Crystal & Case & Theory & Remark & Result \\
\hline
amorphous HfO2 with 6.7 OH per nm² & reaction O-[C3H9Si]* + Y(MeCp)3 → O-Y(MeCp)2* + [C3H9Si]MeCp (Y(MeCp)3 = tris(methylcyclopentadienyl)yttrium) at a full inhibitor layer of (dimethylamino)trimethylsilane (bound by SiMe3(NMe2) + H* → SiC3H9* + C2H7N; 2.5 per nm²), less one molecule per cell,, 1.19 nm² cell & ωB97M-V//r2SCAN+rVV10 & not checked against measurements; a higher saddle may lie on the way; a spectator ligand has slipped on or left its metal; one patch of a glass that a learned potential made & apparent activation energy relative to the separated reactants 2.38 eV; activation barrier from the adsorbed state 3.68 eV \\
bare W(110) surface & reaction Hf(NMe2)4 → C8H23HfN4* + H* (by C-H scission; Hf(NMe2)4 = tetrakis(dimethylamido)hafnium) at a full inhibitor layer of butylsilane (bound by SiH3(nBu) → SiC4H11* + ½ H2; 4.7 per nm²), A = 1.48 nm² per cell & r2SCAN+rVV10 & not checked against measurements & apparent activation energy relative to the separated reactants 2.03 eV; activation barrier from the adsorbed state 2.65 eV; E$_{TS}$(inhibited) − E$_{TS}$(uninhibited), each at its best site 5.65 eV \\
clean TiN(100) & reaction Hf(OtBu)4 → Hf(OtBu)3* + OtBu* (Hf(OtBu)4 = tetrakis(tert-butoxo)hafnium), A = 1.78 nm² per cell & optB88-vdW//r2SCAN+rVV10 & not checked against measurements & ΔE, separated reactants → adsorbed products -2.57 eV \\
α-cristobalite SiO$_2$(101) surface with a single-silanol density of 4.9 nm⁻² & (cyclopentadienyl)tris(dimethylamido)hafnium adsorbed, A = 1.63 nm² per cell & ωB97M-V//r2SCAN+rVV10 & not checked against measurements & molecular adsorption energy (negative if bound) -1.13 eV \\